Computed values

Compound & Symmetry & Case & Method & Remark & Result \\
\hline
monoclinic Sn5(BF4)F9 & P21/c & interstitial H (H_i), optimal growth conditions for forming the defect & r2SCAN+rVV10 with HSE06 band edges & - & defect formation energy E^f for a mid-gap Fermi level 1.44 eV \\
m-ZrO2 & - & interstitial F next to substitutional Ga on the Zr site (F_i–Ga_Zr) & HSE06 & - & metastable ε(0/−) − E_v 2.36 eV; metastable E_c − ε(0/−) 2.85 eV; metastable ε(−/2−) − E_v 1.77 eV; metastable E_c − ε(−/2−) 3.43 eV \\
orthorhombic Mg2AsN3 & Cmc21 & N-on-As antisite defect (NAs) & r2SCAN with HSE06 band edges & - & unpaired electron count at charge -2 0.00 \\
orthorhombic BaCu6Ge2S8 & Pbcm & Ge-on-Cu antisite defect (GeCu), Wyckoff 8e, x = 0.44, y = 0.59, z = 0.55 & r2SCAN with HSE06 band edges & - & zero-phonon line (ZPL) for electron capture at q = +1 1.05 eV; relaxation energy for electron capture in charge state +1 0.38 eV; mean phonon energy of the q → q − 1 electron-capture transition with q = +1 17 meV; lower-bound Huang-Rhys factor for capture of an electron by the defect with charge +1 21.9; configuration-coordinate crossing-point barrier for electron capture by the +1 charge state 0.29 eV; PL band maximum ħω_max for radiative capture of a CBM electron in charge state +1 0.66 eV \\
tetragonal Sc2Cu2In & P4/mbm & (Cu_In + In_Cu) defect complex, charge: 0 & r²SCAN & - & energy required to interchange two atoms on nearby lattice sites 1.34 eV \\
orthorhombic Ba3BAsS7 & Pnma & (001) slab, a half layer of S termination above As, from the bulk band edges & HSE06 & - & ionization energy 6.3 eV \\
FeHfSbO6 & P42nm & (100) surface, ending in 3 O over FeHfSb & r2SCAN+U & - & surface relaxation Δz of the outer O atoms (relative to the slab center, outward positive) 0.07 Å \\
AlVO3 & P-1 & (010) surface, ending in O over Al, from the bulk band edges & HSE06 & - & ionization energy 6.8 eV \\
monoclinic Fe3Ge4 & C2/m & (20-1) slab, Ge termination above Ge and Fe & r²SCAN & - & WF 4.6 eV \\
Ca5Al2Si3O14 & C2/c & (010) surface, ending in 2 O (out of 8 O) over 6 O (out of 8 O) and Ca, from the bulk band edges & HSE06 & - & conduction band minimum below the vacuum level 0.2 eV \\
AgNiF3 & Cmcm & (001) surface, ending in AgF over F, from the bulk band edges & HSE06 & - & conduction band minimum below the vacuum level 3.5 eV \\
hexagonal Ti4GeC3 & P63/mmc & - & r²SCAN & - & closest Ti–C contact distance 2.08 Å; closest Ti–Ge contact distance 2.74 Å \\
ekanite (Ca2ThSi8O20) & - & substitutional Al on the Si site (AlSi) & r2SCAN with HSE06 band edges & - & unpaired electron count at charge 0 1; unpaired electron count at charge -1 0.00 \\
Sc0.233Y0.767S & Fm-3m & random alloy & r²SCAN & - & average volume per atom 20 A^3/atom \\
Zn2TaN3 & Cmc21 & N vacancy, site 8b at 0.16 0.17 0.38 & r2SCAN with HSE06 band edges & - & unpaired electron count at charge +3 0.00; unpaired electron count at charge +2 1; unpaired electron count at charge +1 0.00; unpaired electron count at charge 0 1; unpaired electron count at charge -1 0.00; unpaired electron count at charge -2 1 \\
pyrite-type ZnSe2 & - & (210) slab, a half layer of Zn termination above Se, from the bulk band edges & r²SCAN & - & ionization energy 5.3 eV \\
CaHfS3 & Pnma & Hf on Ca's site & r2SCAN with HSE06 band edges & - & ε(2+/+) − E_v 2.21 eV; E_c − ε(2+/+) 0.13 eV; ε(+/0) − E_v 2.30 eV; E_c − ε(+/0) 0.04 eV \\
TiSn9O20 & C2/m & Cl on O's site, site 4i at 0.06 0 0.25 & r2SCAN with HSE06 band edges & further charges may be stable & unpaired electron count at charge +1 0.00; unpaired electron count at charge 0 1 \\
rhombohedral SiAsTe3 & R-3 & substitutional Sb on the Te site (SbTe) & HSE06 & - & ε(0/−) − E_v 0.00 eV; E_c − ε(0/−) 1.03 eV \\
ceria (CeO2) & - & interstitial Al (Al_i) & r2SCAN with HSE06 band edges & further charges may be stable & emission linewidth at 300 K for hole capture by the +2 charge state 0.51 eV \\
orthorhombic ZnVO3 & Cmcm & (101) slab, ZnVO3 termination above ZnVO3 & r2SCAN+U & - & m_loc of the uppermost V sites 0.69 μ_B \\
stannite Cu2CdSnSe4 & - & substitutional N on the Se site (NSe), optimal growth conditions for forming the defect & r2SCAN with HSE06 band edges & - & E_f(q = 0, E_F = E_VBM) 3.30 eV; E_f(q = -1, E_F = E_VBM) 3.33 eV \\
ullmannite-type PdSbS & P213 & (100) surface, ending in SbS over Pd & r²SCAN & - & isotropic part of the surface stress tensor (positive for tension) 2.0 N/m \\
2H-AgCoO2 & P63/mmc & (10-11) slab, a half layer of Co termination above O, from the bulk band edges & r2SCAN+U & - & conduction band minimum below the vacuum level 3.4 eV \\